C$_2$Hf$_3$N$_3$Ti$_3$ (P1)
functional: r²SCAN
enthalpy of formation: -1.5 eV/atom

HIn$_2$NRb$_6$S$_5$ (P1)
functional: r2SCAN+rVV10
density ρ: 3.54 g/cc
signed distance to the hull of all other phases (positive above): 33 meV per atom
cohesive energy per atom: 3.24 eV/atom

Li$_2$S$_3$Te (P2$_1$/c)
functional: the study of doping limits (r2SCAN, against HSE06's band edges)
n-type pinning energy below the CBM: 0.14 eV

As$_4$Ga$_2$GeZn (P$\bar{4}$2c)
functional: r2SCAN+rVV10
net magnetic moment μ: 0.0 μB per atom